Calculated properties

Q: What does DFT (PBEsol) give for Li8GeO6 [R-3, #148] (+0.8% biaxial strain in the (0001) plane)?
A: The energy relative to the unstrained cell is 0.516 meV/atom and the mean in-plane stress, positive in tension is 1.807 GPa.

Task: estimate the DFT (PBEsol) result for TaNb2VO10 [Amm2, #38] (+2% biaxial strain in the (100) plane).
Answer: energy relative to the unstrained cell 7.850 meV/atom and mean in-plane stress, positive in tension 4.035 GPa

Task: estimate the PET-OMAD-S (machine-learned potential) result for Ru3Sb4 [C2/m, #12] (+2.25% uniaxial strain along [010], other dimensions held).
Answer: energy relative to the unstrained cell 6.413 meV/atom and uniaxial stress, positive in tension 4.591 GPa

Task: estimate the DFT (PBE) result for BaScInSi2 [Cmmm] (+1.2% biaxial strain in the (001) plane) (remark: doubtful).
Answer: energy relative to the unstrained cell 1.252 meV/atom

Q: What does SevenNet-l3i5 (machine-learned potential) give for beta-MnAu (+1.5% biaxial strain in the (111) plane)?
A: The energy relative to the unstrained cell is 4.457 meV/atom and the mean in-plane stress, positive in tension is 2.845 GPa.

Q: What does PET-OMat-S (machine-learned potential) give for EuAl2Si2 [P-3m1] (+1% uniaxial strain along [0001])?
A: The energy relative to the unstrained cell is 0.523 meV/atom and the uniaxial stress, positive in tension is 0.687 GPa.

Task: estimate the DFT (PBE) result for Sn2Si4CGe5 [P1, #1] (+4.5% shear strain between [001] and [010]) (remark: doubtful: it relaxed to a cell whose proportions differ from the given one's by over 8%).
Answer: energy relative to the unstrained cell 6.667 meV/atom and shear stress 2.130 GPa

Task: estimate the PET-OMAD-S (machine-learned potential) result for LaSc2S4I [P4/mmm] (-1% uniaxial strain along [100]).
Answer: energy relative to the unstrained cell 0.408 meV/atom and uniaxial stress, positive in tension -0.400 GPa

Q: What does MACE-MPA-0 (machine-learned potential) give for NbVO5 [Cm, #8] (+1.2% biaxial strain in the (010) plane)?
A: The energy relative to the unstrained cell is 2.126 meV/atom and the mean in-plane stress, positive in tension is 1.997 GPa.

Q: What does GFN1-xTB (tight binding) give for ordered AlP0.8As0.2 [I-4, #82] (-1.2% uniaxial strain along [001])?
A: The energy relative to the unstrained cell is 0.619 meV/atom and the uniaxial stress, positive in tension is -0.760 GPa.

Task: estimate the PET-OMat-S+D3(BJ) (machine-learned potential) result for In3GaAlSb5 [Cm, #8] (+3% biaxial strain in the (100) plane, other dimensions held).
Answer: energy relative to the unstrained cell 18.39 meV/atom and mean in-plane stress, positive in tension 2.793 GPa

Task: estimate the MACE-MPA-0 (machine-learned potential) result for ordered CsCl0.5Br0.5 [P4/mmm, #123] (+3% biaxial strain in the (001) plane, other dimensions held).
Answer: energy relative to the unstrained cell 7.513 meV/atom and mean in-plane stress, positive in tension 0.942 GPa

Q: What does DFT-LDA give for ordered HgS0.5Se0.5 [Cm, #8] (+2.4% biaxial strain in the (001) plane)?
A: The energy relative to the unstrained cell is 5.847 meV/atom and the mean in-plane stress, positive in tension is 1.479 GPa.

Q: What does GFN1-xTB (tight binding) give for InGa3N3Sb [P3m1] (-2.4% biaxial strain in the (0001) plane)?
A: The energy relative to the unstrained cell is 10.98 meV/atom and the mean in-plane stress, positive in tension is -5.290 GPa.

Q: What does SCAN give for PtNiGe2 [Pmn21, #31] (+3% uniaxial strain along [001]) (remark: doubtful: it includes the strain energy of another functional's geometry)?
A: The energy relative to the unstrained cell is 10.73 meV/atom.

Q: What does DFT (PBE) give for YScN2 [P4/mmm, #123] (+5.4% shear strain between [001] and [110])?
A: The energy relative to the unstrained cell is 16.69 meV/atom and the shear stress is 7.473 GPa.

Q: What does DFT (PBE) give for a nanosheet of PbSnCl4 (+4% uniaxial strain along a shortest lattice vector, other dimensions held)?
A: The energy relative to the unstrained cell is 4.276 meV/atom and the uniaxial stress, positive in tension is 0.672 N/m.

Task: estimate the r2SCAN meta-GGA result for indium [I-43d, #220] (-3% biaxial strain in the (001) plane) (remark: doubtful).
Answer: energy relative to the unstrained cell 6.662 meV/atom

Task: estimate the vdW-DF result for BaTeSe [Fmmm] (+1% biaxial strain in the (010) plane, other dimensions held).
Answer: energy relative to the unstrained cell 1.915 meV/atom and mean in-plane stress, positive in tension 0.782 GPa

Task: estimate the rev-vdW-DF2 result for ordered Mo0.75W0.25S2 [Imm2, #44] (+2% biaxial strain in the (010) plane).
Answer: energy relative to the unstrained cell 11.55 meV/atom and mean in-plane stress, positive in tension 5.173 GPa

Q: What does PW91 give for monoclinic hafnium dioxide [P21/c, #14] (-1% biaxial strain in the (001) plane)?
A: The energy relative to the unstrained cell is 2.756 meV/atom and the mean in-plane stress, positive in tension is -3.781 GPa.

Q: What does PET-MAD-S 1.6 (machine-learned potential) give for PbTiO4 [Cmmm, #65] (+1.2% biaxial strain in the (001) plane)?
A: The energy relative to the unstrained cell is 2.846 meV/atom and the mean in-plane stress, positive in tension is 3.083 GPa.

Task: estimate the PET-OMat-S (machine-learned potential) result for TbAg2Ga [Fm-3m, #225] (-1.6% uniaxial strain along [001]).
Answer: energy relative to the unstrained cell 0.236 meV/atom and uniaxial stress, positive in tension -0.242 GPa

Task: estimate the SevenNet-l3i5 (machine-learned potential) result for MgZnGa4O8 [F-43m] (+2.4% biaxial strain in the (110) plane).
Answer: energy relative to the unstrained cell 11.48 meV/atom and mean in-plane stress, positive in tension 6.984 GPa